Calculated properties

According to vdW-DF3-opt1, TiNb3Ga4 in Pmm2 has a volume of 16.1 Å³ per atom. According to r2SCAN+D4, ZnAs2 in No. 98 (remark: doubtful: it includes the strain energy of another functional's geometry) has a formation energy of -0.14 eV per atom. Measurements on ZnAs2 (P21/c) find a formation enthalpy of -7.6 kcal/mol, or -0.11 eV/atom (298 K). According to PBEsol, Ge4RuP4 in No. 1 (remark: doubtful) has an electron effective mass of 0.22 electron masses. According to PBEsol+DMFT, Sc6RuSe2 in No. 189 (at 6 GPa) has a largest lasting moment of a d shell in the paramagnet of 0.030 μB, a largest instantaneous moment of a d shell of 1.470 μB and a mass enhancement of the quasiparticles of 1.013. At the HSE12s level, Y4Sb3S in No. 25 (+1.5% biaxial strain in the (100) plane) shows a density of states within about 0.2 eV of the Fermi level of 0.286 states/eV per atom. According to r2SCAN, BaCaZnSe3 in Cm has a formation energy of -1.75 eV per atom. At the MACE-MPA-0 (machine-learned potential) level, BaAl2Ga2O7 in No. 176 (at 4.5 GPa) shows a volume of 12.3 Å³ per atom. At the HSE06 level, Pb7SnSe8 in No. 225 (-1% biaxial strain in the (001) plane) shows a volume of 28.6 Å³ per atom.